DFT results

Compound & Symmetry & System & Functional & Remark & Result \\
\hline
Nb-W-Al compound NbWAl & Imma & - & PBEsol & - & electron-phonon resistivity at 300 K 44.6 μΩ cm \\
lead tantalum oxide PbTa$_2$O$_6$ & C2/m & - & HSEsol & - & theoretical minimum direct band gap 4.645 eV; arithmetic mean of the Voigt and Reuss shear moduli 51.35 GPa; Young's modulus (Voigt–Reuss–Hill average) 132.8 GPa; Poisson's ratio (Hill) 0.293; longitudinal sound velocity v$_l$ (polycrystalline) 4.561 km s⁻¹; transverse sound velocity v$_t$ of the polycrystalline aggregate 2.468 km s⁻¹ \\
V-Al compound V$_3$Al & P4/mmm & - & PBEsol & - & heat of formation -0.15 eV per atom \\
zirconium titanium hafnium oxide Zr$_2$TiHfO$_8$ & C222 & lattice parameters set to Zr$_2$TiGeO$_8$ values & evGW0@r2SCAN & - & theoretical minimum direct band gap 5.591 eV \\
Ta-Pt compound TaPt$_2$ & Cmcm & - & optB88-vdW & - & electronic DOS in a window of about ±0.2 eV centered on the Fermi energy 0.421 states/eV per atom \\
Pt-Au compound Pt$_7$Au & Fm$\bar{3}$m & - & AM05 & - & heat of formation 0.03 eV per atom \\
BeZnTeSe & Cc & - & PBEsol+D3 & - & directionally averaged hole effective mass (harmonic mean) 0.271 m₀ \\
ZrAuGa2 & P4/mmm & - & PET-OMat-S (machine-learned potential) & without LO-TO splitting & highest optical phonon frequency at Γ 214 cm^-1 \\